We ran SevenNet-l3i5 (machine-learned potential) on BaPbZrHfO6 (Pmm2) and found that its mean atomic volume is 15.0 Å³/atom.
We ran PBE on Zn$_{5}$MgO$_{6}$ (P31m) (-1% isotropic strain within the (10$\bar{1}$0) plane) and found that its mean atomic volume is 12.2 Å³/atom.
We ran r²SCAN on an isolated sheet of CrSe$_{2}$ (chromium diselenide) (uniaxially strained in-plane by +4%, normal to a shortest lattice vector, remaining dimensions unchanged) and found that its magnetic moment per atom is 0.76 Bohr magnetons per atom.
We ran PBEsol on SrLaGaO$_{4}$ (strontium lanthanum gallate) (I4mm) (+0.5% isotropic strain within the (110) plane) and found that its lattice constant a is 3.843 Å, its lattice parameter c is 12.55 Å, its ρ is 6.455 g cm⁻³, its average nearest-neighbor distance is 2.110 Å, its shortest O–neighbor distance in the first coordination shell is 1.928 Å and its longest O–X distance (X = first-shell neighbor) is 2.414 Å. As measured, unstrained SrLaGaO4 (K2NiF4 type, I4/mmm) has a density of 6.388 g/cm³.
We ran PBE on Ti$_{2}$PbBaO$_{6}$ (P4/mmm) and found that its mean atomic volume is 12.8 Å³/atom.
We ran PBE on 3C-silver (remark: doubtful) and found that its DOS near E$_{F}$ (about ±0.2 eV) is 0.263 states/eV per atom.
When an isolated sheet of HfS$_{3}$ (hafnium trisulfide) (both in-plane lattice constants changed by +2.4%) is calculated with r²SCAN, the average nearest-neighbor distance is 2.329 Å, the vertical distance between the top and bottom atoms is 5.755 Å, the shortest Hf–neighbor distance in the first coordination shell is 2.589 Å and the longest Hf–X distance (X = first-shell neighbor) is 2.772 Å.
We ran MS2 on ZnMn2O4 (Imma) (+1% biaxial strain in the (001) plane, other dimensions held) and found that its largest single-site spin moment (m$_{max}$) is 4.216 μ_B.
When TaV3C4 (Pm-3m) is calculated with PBE, the mean atomic volume is 9.7 Å³/atom.
When BiInLi$_{2}$ (Fm$\bar{3}$m) (2 GPa) is calculated with LDA, the compression modulus is 45 GPa.
We ran PBEsol on Zr3Sn3N8 (R-3m) and found that its C$_{33}$ is 312.8 GPa, its C$_{44}$ is 64.97 GPa, its Poisson's ratio (Voigt–Reuss–Hill average) is 0.328, its longitudinal acoustic velocity (polycrystalline average) is 6.696 km s⁻¹, its polycrystalline transverse sound velocity is 3.389 km s⁻¹ and its Debye temperature derived from elastic moduli is 476.4 K.
We ran SevenNet-l3i5 (machine-learned potential) on AlIr$_{4}$Zr (F$\bar{4}$3m) and found that its mean atomic volume is 16.7 Å³/atom.
We ran PBEsol on antiperovskite GaNi$_{3}$C and found that its E$_{f}$ is -0.13 eV/atom.
We ran r²SCAN on HfSi (hafnium monosilicide) (Cmcm) (remark: doubtful: it includes the strain energy of another functional's geometry) and found that its E$_{f}$ is -0.48 eV/atom. In experiments on HfSi (Pnma), the formation enthalpy is -0.737 eV/atom (298 K, listed as formation energy).
We ran PBEsol on Cs2AgBiBr6 (Fm-3m) (-1.6% biaxial strain in the (001) plane) and found that its ρ is 5.140 g cm⁻³, its average nearest-neighbor distance is 2.967 Å, its shortest Cs–neighbor distance in the first coordination shell is 3.892 Å, its longest Cs–X distance (X = first-shell neighbor) is 3.949 Å and its strain perpendicular to the (001) plane is 1.235 %.
When WTa$_{3}$C$_{2}$N$_{2}$ (Cm) (-2.4% isotropic strain within the (100) plane) is calculated with PBE, the DOS near E$_{F}$ (about ±0.2 eV) is 0.364 states/eV per atom, the strain energy per atom is 32.45 meV per atom and the average in-plane stress (tensile positive) is -20.44 GPa.
When Na6S5O (P31m) (+1.2% biaxial strain in the (0001) plane) is calculated with PBEsol, the strain energy per atom is 1.182 meV per atom and the average in-plane stress (tensile positive) is 0.750 GPa.
We ran MACE-MPA-0 (machine-learned potential) on matlockite-type SrFBr (P4/nmm) (remark: doubtful: it relaxed to a cell whose proportions differ from the given one's by over 8%) and found that its mean atomic volume is 23.5 Å³/atom.
When Cu$_{3}$Li$_{3}$PAs (P3m1) (uniaxial strain ε = -1% along [1$\bar{1}$00]) is calculated with PBEsol, the DOS near E$_{F}$ (about ±0.2 eV) is 0.067 states/eV per atom, the strain energy per atom is 0.276 meV per atom and the uniaxial stress (tension positive) is -0.888 GPa.
We ran PBEsol on Li3As (P6/mmm) (remark: without LO-TO splitting) and found that its maximum zone-center phonon frequency (no LO-TO splitting) is 505 cm-1.
When AlB$_{2}$N$_{3}$ (Fmm2) (1.5 GPa) is calculated with PBE, the calculated smallest valence-to-conduction band gap at the same k-point is 2.254 eV.
When TaC (P3m1) is calculated with LDA, the DOS near E$_{F}$ (about ±0.2 eV) is 0.468 states/eV per atom.
We ran SevenNet-l3i5 (machine-learned potential) on TaTi$_{2}$N$_{3}$ (Immm) and found that its compression modulus is 297 GPa.
When Re6SiGeC2 (P4/mmm) is calculated with MS2 (remark: doubtful: it includes the strain energy of another functional's geometry), the E$_{f}$ is 0.62 eV/atom.